First-principles data

Formula & System & Functional & Remark & Result \\
\hline
aqueous-phase ligand substitution step [Pt(H$_2$O)$_4$]²⁺ + C$_3$H$_4$N$_2$ ⇄ [Pt(C$_3$H$_4$N$_2$)(H$_2$O)$_3$]²⁺ + H$_2$O & ligand, in any protonation state: imidazole & LC-ωPBE-D3(BJ)/SMD//B3LYP-D4 with no outer waters & the same calculation in ωB97M-V/SMD missed its lab check; the method's mean absolute error on like measurements is 8.8 log units & log K for binding at 25 °C 16.9 \\
reaction [Co(H$_2$O)$_6$]²⁺ + C$_2$H$_7$NO ⇌ [Co(C$_2$H$_7$NO)(H$_2$O)$_4$]²⁺ + 2 H$_2$O in aqueous solution & ligand, in any protonation state: ethanolamine & ωB97M-V/C-PCM//B3LYP-D4 with no outer waters & the same calculation in ωB97M-V/SMD missed its lab check & log K for binding at 25 °C 7.7 \\
aqueous-phase ligand substitution step [Pd(H$_2$O)$_4$]²⁺ + C$_3$H$_4$N$_2$ ⇄ [Pd(C$_3$H$_4$N$_2$)(H$_2$O)$_3$]²⁺ + H$_2$O & ligand, in any protonation state: pyrazole & DLPNO-CCSD(T)/CBS//B3LYP-D4 plus ωB97M-V/SMD solvation with no outer waters & the same calculation in ωB97M-V/SMD missed its lab check; the method's mean absolute error on like measurements is 9.5 log units & log K for binding at 25 °C 11.3 \\
solution equilibrium [In(C$_2$H$_7$NO)(H$_2$O)$_4$]^3+ + C$_2$H$_7$NO <=> [In(C$_2$H$_7$NO)$_2$(H$_2$O)$_2$]^3+ + 2 H$_2$O with water as the solvent & ligand, in any protonation state: ethanolamine & ωB97M-V/SMD//B3LYP-D4 with 12 explicit outer waters & this method missed its lab check; the method's mean absolute error on like measurements is 1.8 log units; a structure keeps a stray imaginary mode & log K for binding at 25 °C 3.4; ΔG° of reaction at 25 °C -19.4 kJ mol⁻¹ \\
displacement of 2 H$_2$O from aqueous [Ru(H$_2$O)$_6$]³⁺ by one C$_3$H$_6$NO$_2$⁻ anion to form [Ru(C$_3$H$_6$NO$_2$)(H$_2$O)$_4$]²⁺ & ligand, in any protonation state: β-alaninate & LC-ωPBE-D3(BJ)/SMD//B3LYP-D4 with no outer waters & the same calculation in ωB97M-V/SMD missed its lab check; the method's mean absolute error on like measurements is 8.8 log units & log K for binding at 25 °C 30.8 \\
[Ga(H$_2$O)$_6$]³⁺(aq) + CH$_3$S⁻(aq) ⇌ [Ga(CH$_3$S)(H$_2$O)$_5$]²⁺(aq) + H$_2$O & ligand, in any protonation state: methanethiolate & ωB97M-V/SMD//B3LYP-D4 with 12 explicit outer waters plus a DLPNO-CCSD(T) correction found without them & the same calculation in ωB97M-V/SMD missed its lab check; the method's mean absolute error on like measurements is 2.3 log units; a structure keeps a stray imaginary mode & log K for binding at 25 °C 8.7 \\
[Ga(H$_2$O)$_6$]³⁺(aq) + CHO$_2$⁻(aq) ⇌ [Ga(CHO$_2$)(H$_2$O)$_5$]²⁺(aq) + H$_2$O & ligand, in any protonation state: formate & ωB97M-V/SMD//B3LYP-D4 with no outer waters & this method missed its lab check; the method's mean absolute error on like measurements is 8.1 log units & log K for binding at 25 °C 12.6; ΔG° of reaction at 25 °C -71.7 kJ mol⁻¹ \\
aqueous equilibrium [Ru(H2O)6]³⁺ + C10H12N2O8⁴⁻ ⇌ [Ru(C10H12N2O8)(H2O)]⁻ + 5 H2O & ligand, in any protonation state: ethylenediaminetetraacetate & r2SCAN-D4/SMD//B3LYP-D4 with 12 explicit outer waters & the same calculation in ωB97M-V/SMD missed its lab check; the method's mean absolute error on like measurements is 1.9 log units; a structure keeps a stray imaginary mode & log K for binding at 25 °C 47.4 \\
[Al(H$_2$O)$_6$]³⁺(aq) + NO$_2$⁻(aq) ⇌ [Al(NO$_2$)(H$_2$O)$_5$]²⁺(aq) + H$_2$O & ligand, in any protonation state: nitrite & ωB97M-V/SMD//B3LYP-D4 with no outer waters & this method missed its lab check; the method's mean absolute error on like measurements is 8.1 log units & log K for binding at 25 °C 7.1; ΔG° of reaction at 25 °C -40.3 kJ mol⁻¹ \\
complexation equilibrium [TiCl$_2$(H$_2$O)$_4$]²⁺ + Cl⁻ ⇌ [TiCl$_3$(H$_2$O)$_3$]⁺ + H$_2$O in water & - & r2SCAN-D4/SMD//B3LYP-D4 with 12 explicit outer waters & the same calculation in ωB97M-V/SMD missed its lab check; the method's mean absolute error on like measurements is 1.9 log units & log K for binding at 25 °C 1.1 \\
[In(H$_2$O)$_6$]³⁺(aq) + H$_2$PO$_2$⁻(aq) ⇌ [In(H$_2$PO$_2$)(H$_2$O)$_5$]²⁺(aq) + H$_2$O & ligand, in any protonation state: hypophosphite & ωB97M-V/SMD//B3LYP-D4 with 12 explicit outer waters plus a DLPNO-CCSD(T) correction found without them & the same calculation in ωB97M-V/SMD missed its lab check; the method's mean absolute error on like measurements is 2.3 log units & log K for binding at 25 °C 5.2 \\
reaction [Ru(H$_2$O)$_6$]²⁺ + C$_2$H$_7$NO ⇌ [Ru(C$_2$H$_7$NO)(H$_2$O)$_4$]²⁺ + 2 H$_2$O in aqueous solution & ligand, in any protonation state: ethanolamine & PBE0-D3(BJ)/SMD//B3LYP-D4 with 12 explicit outer waters & the same calculation in ωB97M-V/SMD missed its lab check; the method's mean absolute error on like measurements is 2.2 log units; a structure keeps a stray imaginary mode & log K for binding at 25 °C 11.0 \\
[Ru(H$_2$O)$_6$]^3+ + CH$_4$N$_2$S <=> [Ru(CH$_4$N$_2$S)(H$_2$O)$_5$]^3+ + H$_2$O (aqueous) & ligand, in any protonation state: thiourea & r2SCAN-D4/SMD//B3LYP-D4 with no outer waters & the same calculation in ωB97M-V/SMD missed its lab check; the method's mean absolute error on like measurements is 8.8 log units & log K for binding at 25 °C 12.3 \\
reaction [Ca(H$_2$O)$_8$]²⁺ + C$_6$H$_5$O$_7$³⁻ ⇌ [Ca(C$_6$H$_5$O$_7$)(H$_2$O)$_5$]⁻ + 3 H$_2$O in aqueous solution & ligand, in any protonation state: citrate & PBE0-D3(BJ)/SMD//B3LYP-D4 with 12 explicit outer waters & the same calculation in ωB97M-V/SMD missed its lab check; the method's mean absolute error on like measurements is 2.2 log units & log K for binding at 25 °C 11.3 \\
aqueous equilibrium [Ce(H2O)8]³⁺ + C2H4O7P2⁴⁻ ⇌ [Ce(C2H5O7P2)(OH)(H2O)5]⁻ + 2 H2O & ligand, in any protonation state: 1-hydroxyethane-1,1-diphosphonate & LC-ωPBE-D3(BJ)/SMD//B3LYP-D4 with no outer waters & the same calculation in ωB97M-V/SMD missed its lab check; the method's mean absolute error on like measurements is 8.8 log units & log K for binding at 25 °C 28.7 \\
formation of [Sn(NH$_3$)$_3$(H$_2$O)$_2$]²⁺ from [Sn(NH$_3$)$_2$(H$_2$O)$_2$]²⁺ and NH$_3$ in water & - & DLPNO-CCSD(T)/CBS//B3LYP-D4 plus ωB97M-V/SMD solvation with no outer waters & the same calculation in ωB97M-V/SMD missed its lab check; the method's mean absolute error on like measurements is 9.5 log units & log K for binding at 25 °C 3.1 \\
the aqueous equilibrium [Ga(H2O)6]³⁺ + C5H7O2⁻ ⇌ [Ga(C5H7O2)(H2O)4]²⁺ + 2 H2O & ligand, in any protonation state: acetylacetonate & PBE0-D3(BJ)/SMD//B3LYP-D4 with 12 explicit outer waters & the same calculation in ωB97M-V/SMD missed its lab check; the method's mean absolute error on like measurements is 2.2 log units & log K for binding at 25 °C 12.7 \\
aqueous-phase ligand substitution step [Pb(H$_2$O)$_6$]²⁺ + C$_3$H$_4$N$_2$ ⇄ [Pb(C$_3$H$_4$N$_2$)(H$_2$O)$_5$]²⁺ + H$_2$O & ligand, in any protonation state: pyrazole & PBE0-D3(BJ)/SMD//B3LYP-D4 with 12 explicit outer waters & the same calculation in ωB97M-V/SMD missed its lab check; the method's mean absolute error on like measurements is 2.2 log units & log K for binding at 25 °C 1.0 \\
formation of [ZrF$_6$]²⁻ from [ZrF$_5$(H$_2$O)]⁻ and F⁻ with loss of H$_2$O in aqueous solution & - & r2SCAN-D4/SMD//B3LYP-D4 with no outer waters & the same calculation in ωB97M-V/SMD missed its lab check; the method's mean absolute error on like measurements is 8.8 log units & log K for binding at 25 °C 16.8 \\
aqueous-phase ligand exchange [Cu(H$_2$O)$_4$]⁺ + C$_6$H$_4$N$_3$⁻ → [Cu(C$_6$H$_4$N$_3$)(H$_2$O)] + 3 H$_2$O & ligand, in any protonation state: benzotriazole & LC-ωPBE-D3(BJ)/SMD//B3LYP-D4 with no outer waters & the same calculation in ωB97M-V/SMD missed its lab check; the method's mean absolute error on like measurements is 8.8 log units & log K for binding at 25 °C 14.4 \\
the aqueous equilibrium [In(NH3)3(H2O)3]³⁺ + NH3 ⇌ [In(NH3)4(H2O)2]³⁺ + H2O & - & PBE0-D3(BJ)/SMD//B3LYP-D4 with no outer waters & the same calculation in ωB97M-V/SMD missed its lab check; the method's mean absolute error on like measurements is 8.8 log units & log K for binding at 25 °C 7.0 \\
the aqueous equilibrium [Bi(H2O)8]³⁺ + C5H7O2⁻ ⇌ [Bi(C5H7O2)(H2O)6]²⁺ + 2 H2O & ligand, in any protonation state: acetylacetonate & ωB97M-V/SMD//B3LYP-D4 with 12 explicit outer waters & this method missed its lab check; the method's mean absolute error on like measurements is 1.8 log units & log K for binding at 25 °C 10.2; ΔG° of reaction at 25 °C -58.1 kJ mol⁻¹ \\
[Cu(H$_2$PO$_4$)(H$_2$O)$_4$]⁺(aq) + H$_2$PO$_4$⁻(aq) ⇌ [Cu(H$_2$PO$_4$)$_2$(H$_2$O)$_3$](aq) + H$_2$O & ligand, in any protonation state: phosphate & ωB97M-V/SMD//B3LYP-D4 with 12 explicit outer waters & this method missed its lab check; the method's mean absolute error on like measurements is 1.8 log units & log K for binding at 25 °C 2.9; ΔG° of reaction at 25 °C -16.5 kJ mol⁻¹ \\
binding of the C$_3$H$_6$NO$_2$⁻ anion to [Zn(H$_2$O)$_6$]²⁺ yielding [Zn(C$_3$H$_6$NO$_2$)(H$_2$O)$_4$]⁺ + 2 H$_2$O in water & ligand, in any protonation state: L-alaninate & ωB97M-V/SMD//B3LYP-D4 with no outer waters & this method missed its lab check; the method's mean absolute error on like measurements is 8.1 log units & log K for binding at 25 °C 12.9; ΔG° of reaction at 25 °C -73.4 kJ mol⁻¹ \\